Calculated properties

Within r2SCAN+D4, NbTeSe (space group R3m) is found to have a ΔEf of -0.78 eV atom⁻¹.
Within DFT-LDA, La4B6O15 (space group C2/c) is found to have a ΔEf of -3.30 eV atom⁻¹.